Computed values

r2SCAN gives Zn2CuTlAs2S6 (I-42m) a computed band gap of 1.2 eV. HSE06 gives AlNa2K3Ge2S8 (P1) a computed band gap of 3.7 eV.